At the HSE06-D3(BJ)//r2SCAN+rVV10 level, the etch step (*Si)2(*SiH)SiH + NF2(g) → (*Si)2(*SiH)Si• + NHF2(g) (NF2• taking H) on silicon (100) surface in the 2×1 reconstruction with one hydrogen atom at each end of every dimer (1.18 nm² surface cell) (remark: its k-points omit Γ, so the gap may be too wide) shows a lowest unoccupied level of the slab (after the step, with any gaseous product gone, relative to vacuum) of -3.81 eV.